stannite Cu₂ZnSiTe₄, arsenic replacing tellurium, 1 out of 16 / AM05 (remark: doubtful: it includes the strain energy of another functional's geometry) / ΔE_sub 0.36 eV